Simulation summary

When Al6Si4C7N2 [R-3m] (no spin) is calculated with r²SCAN, the heat of formation is -0.45 eV per atom.
We ran r²SCAN on Heusler SnZrCo2 and found that its heat of formation is -0.40 eV per atom.